monoclinic ordered In₀.₆₂₅Ga₀.₃₇₅As₀.₆₂₅Sb₀.₃₇₅ (Cm, No. 8) by r²SCAN -> lattice constant a 7.494 Å, lattice parameter b 4.326 Å, cell parameter along the c axis 28.55 Å
orthorhombic Hf1 Sr2 Te4 (Pbam, No. 55), (010) slab, slab thickness = 6.6 Å by PET-OMAD-S (machine-learned potential) -> surface energy γ 0.49 J/m²
orthorhombic ordered Hf₂.₅Ti₀.₅Co₂Li₃ (Amm2, No. 38) by MACE-MPA-0 (machine-learned potential) -> bulk modulus B 76 GPa
trigonal Cr4 Se8 Ti1 (P3̄m1, No. 164), bismuth dopant on a selenium site (4-fold site), substitution level 1/16 by LDA (remark: doubtful: it includes the strain energy of another functional's geometry) -> energy of substitution 1.35 eV